DFT results

* SiO2/Si(001) stack (structure 3), Si atom (bonded to 2 O at 1.63 Å, 1 S at 2.12 Å and 1 Si at 2.31 Å; bonded to the added S; 0.1 Å into the Si from the interface) at a regular Si-Si bond with added S (charge 0; 1.5 Å into the Si from the interface) in a stack: PBEsol ΔSCF on HSE06 geometries (remark: atoms' shifts narrowly missed their lab check; one small model of the interface; the frozen core made Si's shifts 12% too large in test molecules) core-level Si 2p binding-energy shift (relative to the mean line inside the Si without the defect) 2.13 eV, initial-state part of the Si 2p shift (relative to the mean line inside the Si without the defect) 1.29 eV, final-state (screening) part of the Si 2p shift (relative to the mean line inside the Si without the defect) 0.84 eV